Hf0.5Zr0.5O2 + 6.25 at.% Ti (cation basis), orthorhombic Pbca, antipolar, in-plane lattice fixed to the polar phase's (001) plane at -2% biaxial strain, most stable orientation of this phase, one Hf15Zr15Ti2O64 special quasirandom structure by r2SCAN+rVV10 (remark: not checked against measurements) -> shortest edge of the pseudocubic cell 4.918 Å, middle edge of the pseudocubic cell 5.138 Å, longest edge of the pseudocubic cell 5.225 Å